Calculated properties

Crystal, Symmetry, Case, Theory, Remark, ρλ product along [001] [10⁻¹⁶ Ω m²]
IrNiSn4, "P4/mmm, tetragonal", -, r2SCAN, -, 21.19
VWZr, "P4/nmm, tetragonal", -, r2SCAN, -, 14.99
TaAs2, P4/nmm, -, r2SCAN, -, 32.24
ordered Pt2Ge0.5Si0.5, "P4mm, tetragonal", -, PBEsol, -, 53.05
SrCd2Ge2, I4/mmm, -, PBEsol, -, 10.91
TaWGe, P4/nmm, -, PBEsol, -, 22.22
ScTiN, P-6m2, on the lattice of ScZrN, PBEsol, -, 44.52
InRu2Sn, "P4/mmm, tetragonal", -, r2SCAN, -, 12.31
Al3MoNi2, "P4/mmm, tetragonal", -, r2SCAN, -, 14.29
AsCu2SiSr, "I4mm, tetragonal", same cell size and shape as SrPd2SiAs, PBEsol, -, 19.59
NPSc2, "R-3m, rhombohedral", -, r2SCAN, -, 46.56
Ag3Y2, "I4/mmm, tetragonal", -, r2SCAN, -, 14.98
CaMg2Pt2, "I4/mmm, tetragonal", same cell size and shape as CaMg2Au2, PBEsol, -, 9.105
As2Au2Y, "P-3m1, trigonal", -, r2SCAN, -, 15.06
NbRuSi, "P4/nmm, tetragonal", same cell size and shape as NbCoSi, PBEsol, -, 18.17
YZr2, "R-3m, rhombohedral", -, r2SCAN, -, 14.11
AsCaSiZn2, "I4mm, tetragonal", -, r2SCAN, -, 8.081
PtTiZn, "P4/nmm, tetragonal", -, r2SCAN, -, 14.59
Ca2Rh3Sb, "R-3m, rhombohedral", same cell size and shape as Ca2Rh3As, r2SCAN, -, 14.18
Al4Nb, "R-3m, rhombohedral", -, PBEsol, -, 9.993
AlCTi, "P4/nmm, tetragonal", -, r2SCAN, -, 8.393
CaGeLa2O, "P4/mmm, tetragonal", same cell size and shape as CaLa2SnO, r2SCAN, -, 14.61
TiMo2, P4/nmm, -, r2SCAN, -, 13.65
Cu3Sn, "I4/mmm, tetragonal", same cell size and shape as Cu3Ge, r2SCAN, doubtful: two programs disagree under PBEsol, 9.103
BaGe2LaZn2, "P-3m1, trigonal", same cell size and shape as BaLaZn2Si2, PBEsol, -, 47.45
TiVW, "P4/nmm, tetragonal", -, r2SCAN, -, 14.48
Al3GeLa2, "P-6m2, hexagonal", same cell size and shape as Sr2Al3Ge, r2SCAN, -, 30.98
HfN2NbZr, "R3m, rhombohedral", -, r2SCAN, -, 8.121
AlB2-type B2Zr, -, -, r2SCAN, -, 24.05
Ag2Au2SbSn, "R3m, rhombohedral", -, r2SCAN, -, 13.78
Au3Hf2Li, "P4mm, tetragonal", same cell size and shape as Hf2Au3Cu, PBEsol, -, 43.83
Au5Sr, "P6/mmm, hexagonal", same cell size and shape as SrPt5, PBEsol, -, 9.114